Calculated properties

compound & symmetry & system & method & remark & result \\
\hline
ordered Mg$_{0.5}$Hg$_{0.25}$Zn$_{0.25}$S & I-42m, #121 & - & WC & - & hole mass (harmonic mean over directions) 0.442 m_e \\
intermetallic AuCuAl & Ama2, #40 & - & LDA & doubtful & density of states within about 0.4 eV of the Fermi level 0.253 states/eV per atom \\
TlInCl$_{6}$ (thallium indium chloride) & C2, #5 & - & HSE06+D3 & - & volume 28.6 Å³/atom \\
Sc$_{4}$InAl$_{2}$N$_{7}$ (scandium indium aluminum nitride) & R-3m, #166 & Zn-for-Al substitution, 25% Zn & HSE06 & doubtful: the moment doesn't fit the electron count, so bands are partly filled on this k-mesh & calculated widest gap near the Fermi level 0.831 eV; calculated gap between filled and empty levels 0.000 eV; net spin moment of the cell 0.625 μB; largest spin moment on one atom 0.545 μB \\
indium metal & P6$_{3}$/m, #176 & (10-11) facet, 8.2 Å film & PBEsol & - & density of states within about 0.2 eV of the Fermi level 0.418 states/eV per atom \\
V$_{3}$WB$_{8}$ (vanadium tungsten boride) & P6/mmm, #191 & - & PBEsol & - & volume 7.9 Å³/atom \\
YSc2N3 & Pmmn & (100) surface, 4.9 Å film & HISS & - & calculated band gap 0.53 eV \\
Hf$_{2}$Ti$_{2}$CN$_{3}$ & P4/mmm, #123 & S-for-C substitution, 1 in 4 & SCAN & - & density of states within about 0.4 eV of the Fermi level 0.378 states/eV per atom \\
intermetallic Ti$_{3}$Pd & Pm-3n, #223 & Ag-for-Pd substitution, 1 in 8 & optPBE-vdW & - & substitution energy 1.40 eV \\
intermetallic Nb$_{2}$Ru$_{3}$Ni$_{3}$Al$_{4}$ & P1, #1 & - & r2SCAN & - & lattice constant a 3.034 Å; lattice constant b 6.708 Å; lattice constant c 8.465 Å \\
Hf5ZrTi2N4 & P1 & neutral Hf-on-Ti antisite, 36-atom cell, from the pure elements & PBEsol & - & formation energy 0.21 eV \\
Hf$_{2}$TiSiC$_{4}$ & P3m1, #156 & Nb-for-Ti substitution, 1 in 4 & LDA & doubtful & net spin moment of the cell 0.005 μB; largest spin moment on one atom 0.001 μB \\
Hf3RhCu2Al3 & P31m & Ga substituting for Al, 1 in 9 & PBEsol & - & density of states within about 0.4 eV of the Fermi level 0.653 states/eV per atom \\
YScAs (yttrium scandium arsenide) & P4/nmm, #129 & (100) facet, 12.2 Å film & HSE06 & - & density of states within about 0.2 eV of the Fermi level 0.765 states/eV per atom \\
ordered In$_{0.75}$Al$_{0.25}$P & R-3m, #166 & (11-20) facet, 9.5 Å film & r2SCAN & - & mean distance to the nearest neighbour 2.523 Å; distance between the film's outermost nuclei 8.547 Å; shortest distance between two atoms 2.337 Å \\
MgCd$_{2}$S$_{2}$Se & Cm, #8 & neutral vacant S site (site 4 of 4), 36-atom cell, from the pure elements & LDA & doubtful: it includes the strain energy of another functional's geometry & formation energy 3.39 eV \\